DFT results

HfO2 (polar orthorhombic, No. 29) doped with Ga and Nb on 12.5% and 12.5% of the cation sites respectively, no applied stress, random alloy modelled by one Hf24Ga4Nb4O64 SQS, single-domain, axis convention: 1 the longest axis, 3 parallel to P on the fluorite-referenced branch
functional: r2SCAN+rVV10
remark: not checked against measurements
e31: -3.51 C/m2
e32: -2.17 C/m2
e15: -0.58 C/m2
e24: 0.79 C/m2